Computed values

[DFT (r2SCAN)] FO3PSr(001) surface (P21/c), O-terminated, with OF beneath: height of occupied surface states above the valence-band maximum (VBM) = 0.46 eV, depth of empty surface states below the conduction band minimum = 0.10 eV, direction-averaged surface stress (tensile positive) = 0.6 N/m
[DFT (r2SCAN)] α-O7P2Sr2(001) surface, terminated by O (out of 3 O), with P, O, 2 O (out of 3 O) and Sr beneath: height of occupied surface states above the valence-band maximum (VBM) = 1.83 eV, depth of empty surface states below the conduction band minimum = 0.78 eV, direction-averaged surface stress (tensile positive) = 0.2 N/m
[r2SCAN+rVV10] Br10O4Pb9(001) surface (P4/n), terminated by a half-occupied layer of Br, with 5 Br beneath: height of occupied surface states above the valence-band maximum (VBM) = 0.12 eV, direction-averaged surface stress (tensile positive) = 0.6 N/m
[r2SCAN+U] Y4Mo4O11 (Pbam), (010) surface, ending in Y over Y and 4 O: height of occupied surface states above the valence-band maximum (VBM) = 0.20 eV, depth of empty surface states below the conduction band minimum = 0.66 eV, direction-averaged surface stress (tensile positive) = -1.3 N/m
[DFT (r2SCAN)] moganite (O2Si), (110) face, Si-terminated, with O beneath: height of occupied surface states above the valence-band maximum (VBM) = 2.45 eV, depth of empty surface states below the conduction band minimum = 1.04 eV, direction-averaged surface stress (tensile positive) = -0.5 N/m
[DFT (r2SCAN)] NaNdS2 (R-3m), (10-14) surface, ending in NaNdS2 over NaNdS2 (remark: 4f levels left out): height of occupied surface states above the valence-band maximum (VBM) = 0.14 eV, direction-averaged surface stress (tensile positive) = 0.6 N/m
[DFT (r2SCAN)] KO2Y(10-11) surface (R-3m), terminated by a half-occupied layer of K, with O beneath: height of occupied surface states above the valence-band maximum (VBM) = 0.35 eV, direction-averaged surface stress (tensile positive) = 0.4 N/m
[DFT (r2SCAN)] O4SiZn2-IV(011) surface, SiO-terminated, with O beneath: height of occupied surface states above the valence-band maximum (VBM) = 0.73 eV, direction-averaged surface stress (tensile positive) = 0.7 N/m
[DFT (r2SCAN)] Ba4B2ON4 (Cmce), (100) surface, ending in Ba over BN2: height of occupied surface states above the valence-band maximum (VBM) = 0.12 eV, direction-averaged surface stress (tensile positive) = 0.7 N/m
[DFT (r2SCAN)] Al4CO4(110) surface (Cmc21), Al-terminated, with Al and CO2 beneath: height of occupied surface states above the valence-band maximum (VBM) = 1.54 eV, depth of empty surface states below the conduction band minimum = 2.42 eV, direction-averaged surface stress (tensile positive) = -1.1 N/m
[DFT (r2SCAN)] CrLa2O6(310) surface (C2/c), O-terminated, with 4 O beneath: height of occupied surface states above the valence-band maximum (VBM) = 0.31 eV, direction-averaged surface stress (tensile positive) = 1.8 N/m
[DFT (r2SCAN)] wurtzite AlN(11-20) surface (P63mc), AlN-terminated, with AlN beneath: height of occupied surface states above the valence-band maximum (VBM) = 0.12 eV, depth of empty surface states below the conduction band minimum = 0.99 eV, direction-averaged surface stress (tensile positive) = -0.9 N/m
[r2SCAN+U] O4TaV(111) surface (P2/c), O-terminated, with O and O beneath: height of occupied surface states above the valence-band maximum (VBM) = 0.19 eV, direction-averaged surface stress (tensile positive) = 2.7 N/m
[DFT (r2SCAN)] O4RuY(001) surface (P21/c), RuO-terminated, with O beneath: height of occupied surface states above the valence-band maximum (VBM) = 0.52 eV, direction-averaged surface stress (tensile positive) = 0.9 N/m
[DFT (r2SCAN)] N2Se3Tb4(31-2) surface (C2/m), N-terminated, with Tb4Se3 beneath (remark: 4f levels left out): height of occupied surface states above the valence-band maximum (VBM) = 0.11 eV, direction-averaged surface stress (tensile positive) = 0.8 N/m
[r2SCAN+U] mullite-type Bi2Fe2Ga2O9(010) surface, Bi-terminated, with 2 O and Ga beneath: height of occupied surface states above the valence-band maximum (VBM) = 0.25 eV, direction-averaged surface stress (tensile positive) = 1.1 N/m
[DFT (r2SCAN)] AgAl5S8 (F-43m), (110) surface, ending in S (out of AlS2) over AlS (out of AlS2) and AgAl3S4: height of occupied surface states above the valence-band maximum (VBM) = 0.10 eV, direction-averaged surface stress (tensile positive) = 0.9 N/m
[DFT (r2SCAN)] Ca3Si2O7 (P21/c), (10-1) surface, ending in O over O, Ca and SiO: height of occupied surface states above the valence-band maximum (VBM) = 0.61 eV, depth of empty surface states below the conduction band minimum = 0.27 eV, direction-averaged surface stress (tensile positive) = 0.3 N/m
[DFT (r2SCAN)] Li3Sr2NbN4 (Pnnm), (001) surface, ending in 2 Li (out of Li2SrN2) over SrN2 (out of Li2SrN2) and Li2Sr2Nb2N4: height of occupied surface states above the valence-band maximum (VBM) = 0.38 eV, depth of empty surface states below the conduction band minimum = 1.72 eV, direction-averaged surface stress (tensile positive) = 0.4 N/m
[r2SCAN+rVV10] AsO4P(001) surface (Pnma), terminated by 2 O (out of PO2), with As, P (out of PO2) and O beneath: height of occupied surface states above the valence-band maximum (VBM) = 0.48 eV, depth of empty surface states below the conduction band minimum = 0.26 eV, direction-averaged surface stress (tensile positive) = -1.3 N/m
[r2SCAN+rVV10] cristobalite-like GeSe2(110) surface (I-42d), terminated by a half-occupied layer of GeSe2, with GeSe2 beneath: height of occupied surface states above the valence-band maximum (VBM) = 0.14 eV, direction-averaged surface stress (tensile positive) = 0.4 N/m
[r2SCAN+rVV10] Ba2InSe5Y(010) surface (Cmc21), Se-terminated, with InSe beneath: height of occupied surface states above the valence-band maximum (VBM) = 0.62 eV, direction-averaged surface stress (tensile positive) = 0.4 N/m
[DFT (r2SCAN)] orthorhombic Mo3O12Y2(100) surface (Pbcn), O-terminated, with O and MoO beneath: height of occupied surface states above the valence-band maximum (VBM) = 0.38 eV, direction-averaged surface stress (tensile positive) = 0.5 N/m
[DFT (r2SCAN)] AlO6ScTe(0001) surface (P-31c), terminated by a half-occupied layer of Sc, with 3 O beneath: height of occupied surface states above the valence-band maximum (VBM) = 0.73 eV, direction-averaged surface stress (tensile positive) = -5.9 N/m
[DFT (r2SCAN)] Ca2Ge3O8(110) surface (C2/m), O-terminated, with O and CaGe beneath: height of occupied surface states above the valence-band maximum (VBM) = 0.24 eV, direction-averaged surface stress (tensile positive) = 2.7 N/m
[r2SCAN+U] Ba3CoO9Ru2(001) surface (Cmcm), terminated by a half-occupied layer of Co, with BaO3 beneath: height of occupied surface states above the valence-band maximum (VBM) = 0.31 eV, direction-averaged surface stress (tensile positive) = -0.7 N/m
[r2SCAN+rVV10] Ba2F2Te(001) surface (I4/mmm), terminated by a half-occupied layer of Te, with Ba beneath: height of occupied surface states above the valence-band maximum (VBM) = 0.41 eV, depth of empty surface states below the conduction band minimum = 0.36 eV, direction-averaged surface stress (tensile positive) = -0.5 N/m
[r2SCAN+rVV10] C2H12N6O6S2Zn(100) surface (Fdd2), H-terminated, with N (out of NO), 2 H (out of H3N), CNS (out of CNSO), O (out of CNSO), O, H, HN (out of H3N), O (out of NO), H, ZnH2 and NO beneath: height of occupied surface states above the valence-band maximum (VBM) = 0.29 eV, depth of empty surface states below the conduction band minimum = 0.25 eV, direction-averaged surface stress (tensile positive) = 0.2 N/m
[r2SCAN+U] cavoite (CaO7V3), (110) face, O-terminated, with V beneath: height of occupied surface states above the valence-band maximum (VBM) = 0.46 eV, depth of empty surface states below the conduction band minimum = 0.65 eV, direction-averaged surface stress (tensile positive) = 0.1 N/m
[r2SCAN+U] SrMn(CO3)2 (R-3), (01-12) surface, ending in half a plane of O over C, O, half a plane of O and SrMn: height of occupied surface states above the valence-band maximum (VBM) = 0.10 eV, direction-averaged surface stress (tensile positive) = 0.4 N/m
[r2SCAN+U] pyroxmangite (MnO3Si), (100) face, terminated by O (out of MnO3), with Mn (out of MnO), O (out of MnO), MnO2 (out of MnO3) and Si beneath: height of occupied surface states above the valence-band maximum (VBM) = 0.32 eV, depth of empty surface states below the conduction band minimum = 0.45 eV, direction-averaged surface stress (tensile positive) = 1.2 N/m
[DFT (r2SCAN)] BaMo2O8Zn(10-10) surface (P-3m1), terminated by O (out of MoO2), with MoO (out of MoO2) and 2 O beneath: height of occupied surface states above the valence-band maximum (VBM) = 0.55 eV, depth of empty surface states below the conduction band minimum = 0.16 eV, direction-averaged surface stress (tensile positive) = 0.1 N/m